DFT results

## amorphous InGaZnO4 (cooled at 3 K/ps), O atom (bonded to 2 In and 2 Zn; 2.80 Å from the defect) at an O vacancy holding one H (charge +1; as H on metal; the missing O was bonded to 2 In and 1 Zn; nearest metals Zn at 2.1 Å, In at 2.1 Å, In at 2.1 Å, Ga at 3.0 Å and Zn at 3.5 Å)
r2SCAN meta-GGA results
remark: such values missed their lab check; a learned potential made the glass
NQCC C_Q for ¹⁷O: -2.49 MHz
electric-field-gradient (EFG) asymmetry η: 0.83